Simulation summary

Task: estimate the G₀W₀@r²SCAN result for potassium hexafluoroplatinate(IV) (#164).
Answer: smallest direct quasiparticle gap from G0W0 on top of r2SCAN 7.05 eV and energy of the minimum direct gap above Eg in r²SCAN-based G₀W₀ 0.02 eV

Task: estimate the G₀W₀@r²SCAN result for NaReN2 (#194) (start: r²SCAN).
Answer: smallest direct quasiparticle gap from G0W0 on top of r2SCAN 2.79 eV and energy of the minimum direct gap above Eg in r²SCAN-based G₀W₀ 1.78 eV

Task: estimate the G₀W₀@r²SCAN result for Al2TeO6 (P42/mnm).
Answer: smallest direct quasiparticle gap from G0W0 on top of r2SCAN 5.30 eV and energy of the minimum direct gap above Eg in r²SCAN-based G₀W₀ 0.00 eV

Q: What does G₀W₀@r²SCAN give for aluminum oxybromide (#29)?
A: The smallest direct quasiparticle gap from G0W0 on top of r2SCAN is 6.17 eV and the energy of the minimum direct gap above Eg in r²SCAN-based G₀W₀ is 0.00 eV.

Q: What does G₀W₀@r²SCAN give for Rb2BeGeO4 (#82)?
A: The smallest direct quasiparticle gap from G0W0 on top of r2SCAN is 7.12 eV and the energy of the minimum direct gap above Eg in r²SCAN-based G₀W₀ is 0.00 eV.

Q: What does G₀W₀@r²SCAN give for Sr3AlP3 (#64) (start: r²SCAN)?
A: The smallest direct quasiparticle gap from G0W0 on top of r2SCAN is 2.16 eV and the energy of the minimum direct gap above Eg in r²SCAN-based G₀W₀ is 0.00 eV.

Q: What does G₀W₀@r²SCAN give for α-sodium aluminate?
A: The smallest direct quasiparticle gap from G0W0 on top of r2SCAN is 8.52 eV and the energy of the minimum direct gap above Eg in r²SCAN-based G₀W₀ is 0.00 eV.

Task: estimate the G₀W₀@r²SCAN result for AlAsO4 (P3121).
Answer: smallest direct quasiparticle gap from G0W0 on top of r2SCAN 8.07 eV and energy of the minimum direct gap above Eg in r²SCAN-based G₀W₀ 0.07 eV